Compound  Space group  System  Method  Result
Ge3Lu3Sc2  P6_3/mcm, hexagonal  spin-orbit: if heavy  Eliashberg theory (on r2SCAN's linear response, with PBEsol's spin-orbit correction)  superconducting temperature by isotropic Eliashberg theory in r2SCAN, with any correction for spin-orbit coupling 0.0 K; superconducting temperature by anisotropic Eliashberg theory in r2SCAN, with any correction for spin-orbit coupling 0.0 K; electron-phonon coupling λ in r2SCAN, with any correction for spin-orbit coupling 0.22; logarithmic mean energy of the phonons that couple in r2SCAN, with any correction for spin-orbit coupling 17.1 meV; Sommerfeld coefficient γ in r2SCAN, with any correction for spin-orbit coupling 12.61 mJ/(mol K²); product of λ and the phonons' mean square energy 90 meV²
RuAl3  I4/mmm  -  r2SCAN  shear modulus 81 GPa; Young's modulus 209 GPa
MgO8Sn3Zn  P6_3mc, hexagonal  -  HSE06  calculated least direct gap 3.73 eV; density 6.06 g/cm³; energy above competing phases 64 meV/atom
Y3Mg  R-3m  -  r2SCAN  formation energy 0.04 eV/atom
CaO4Sc3  R-3m, rhombohedral  -  r2SCAN  bulk modulus 172 GPa
AsAuNa2  Cmcm, orthorhombic  -  r2SCAN+rVV10  formation energy -0.56 eV/atom
SbScTe3  R3m, rhombohedral  -  HSE06  calculated band gap 1.12 eV
Al2MgSc(101) surface  I4/mmm, tetragonal  -  r2SCAN+rVV10  work function 3.70 eV
half-Heusler RhScTe  -  -  r2SCANh  volume 20.4 Å³/atom
AlO2Tl  R32, rhombohedral  -  HSE06  calculated band gap 3.30 eV
thorium(IV) phosphide(100) surface  I-43d, cubic  -  r2SCAN  surface energy 1.32 J/m2
BaCu6O4  I4_122, tetragonal  temperature: 300  r2SCAN+U  lattice thermal conductivity along c at 300 K by the Boltzmann equation in r2SCAN+U 1.48 W/(m K)
Mo2TcC  R-3m  (10-17) surface  r2SCAN  work function 4.19 eV
CuO6Pt2Sr  Cmmm, orthorhombic  -  r2SCAN+U  bulk modulus 186 GPa
C2CaMnO6  P-3, trigonal  -  r2SCAN+U  bulk modulus 41 GPa
In2PS  I4_1/amd, tetragonal  -  r2SCAN  bulk modulus 78 GPa